{"formula": "In2O3 (Ia-3) with Si on 6.25% of the In sites (1.9×10²¹ cm⁻³)", "case": "periodic array of neutral dopants, site beside 6 O, at the undoped r2SCAN lattice, site symmetry -3, no spin-orbit coupling", "xc": "r2SCAN meta-GGA", "remark": "not checked against measurements; another form is close in energy, and other methods may prefer it", "shift on doping of the lowest level into which the valence band edge splits [eV]": -0.287, "spectral weight of the lowest level into which the valence band edge splits [%]": 11, "shift on doping of the second-lowest level into which the valence band edge splits [eV]": -0.094, "spectral weight of the second-lowest level into which the valence band edge splits [%]": 13, "shift on doping of the third-lowest level into which the valence band edge splits [eV]": 0.058, "spectral weight of the third-lowest level into which the valence band edge splits [%]": 33}
{"formula": "zinc-blende SiC (3C, F-43m) with 6.25% Ge substitution on the C sublattice (3.0×10²¹ dopants/cm³)", "case": "non-SOC calculation, ordered array of neutral impurities, host at its undoped r2SCAN lattice constants", "xc": "HSE06 on r2SCAN geometries", "remark": "not checked against measurements", "shift on doping of the lowest level into which the valence band edge splits [eV]": -0.691, "spectral weight of the lowest level into which the valence band edge splits [%]": 41, "shift on doping of the second-lowest level into which the valence band edge splits [eV]": 0.694, "spectral weight of the second-lowest level into which the valence band edge splits [%]": 55}
{"formula": "heavily doped SiGe (F-43m) with 3.12% substitution of Ge by In ([In] = 7.3×10²⁰ cm⁻³)", "case": "atomically ordered alloy, neutral dopants on a regular lattice, r2SCAN cell of the dopant-free crystal, SOC off", "xc": "r2SCAN meta-GGA", "remark": "not checked against measurements", "shift on doping of the lowest level into which the valence band edge splits [eV]": -0.817, "spectral weight of the lowest level into which the valence band edge splits [%]": 8, "shift on doping of the second-lowest level into which the valence band edge splits [eV]": 0.159, "spectral weight of the second-lowest level into which the valence band edge splits [%]": 90}
{"formula": "GaN (P63mc) with Cd on 6.25% of the Ga sites (2.7×10²¹ cm⁻³)", "case": "periodic array of neutral dopants, at the undoped r2SCAN lattice, no spin-orbit coupling", "xc": "LAK on r2SCAN geometries", "remark": "not checked against measurements; its carriers are neither clearly free nor bound; the valence band edge is ill-defined", "shift on doping of the lowest level into which the valence band edge splits (minority spin) [eV]": -0.171, "spectral weight of the lowest level into which the valence band edge splits (minority spin) [%]": 56, "shift on doping of the second-lowest level into which the valence band edge splits (minority spin) [eV]": 0.643, "spectral weight of the second-lowest level into which the valence band edge splits (minority spin) [%]": 37}
{"formula": "InGaZnO4 (space group R3m) doped with 1.4×10²¹ cm⁻³ Nb on 11.1% of the Zn sites", "case": "crystal with separate Ga and Zn layers, neutral dopants in a periodic supercell, undoped r2SCAN lattice parameters, without SOC", "xc": "TASK on r2SCAN geometries", "remark": "not checked against measurements", "shift on doping of the lowest level into which the valence band edge splits (majority spin) [eV]": -0.208, "spectral weight of the lowest level into which the valence band edge splits (majority spin) [%]": 72, "shift on doping of the second-lowest level into which the valence band edge splits (majority spin) [eV]": 5.695, "spectral weight of the second-lowest level into which the valence band edge splits (majority spin) [%]": 8}
{"formula": "In2O3 (Ia-3) doped on O sites at an atomic ratio H/(H + O) = 4.17% (1.9×10²¹ cm⁻³)", "case": "non-SOC calculation, ordered array of neutral impurities, host at its undoped r2SCAN lattice constants", "xc": "r2SCAN meta-GGA", "remark": "not checked against measurements", "shift on doping of the lowest level into which the valence band edge splits [eV]": -0.101, "spectral weight of the lowest level into which the valence band edge splits [%]": 32, "shift on doping of the second-lowest level into which the valence band edge splits [eV]": -0.011, "spectral weight of the second-lowest level into which the valence band edge splits [%]": 59}